Simulation summary

According to r2SCAN, Li6AsS5At (space group P1) has a distance to the next valence band of 0.00 eV.
At the r2SCAN+rVV10 level, Al(OH)2Cl·2H2O (space group C2/c) shows a distance to the next valence band of 0.00 eV.